Simulation summary

Calculations on orthorhombic Ni3Se2 [#63] (at the lattice parameters of Ni3S2) with SOGGA yield a D(E) averaged from about 0.2 eV below to about 0.2 eV above E_F of 0.626 states/eV per atom.